DFT results

Compound, Space group, Functional, ΔE_mix vs. R3 ScInAl2O6 and R3 ScInGa2O6 [meV per atom]
GaAl3In2Sc2O12, "R3, #146", GGA-PBE, 3.077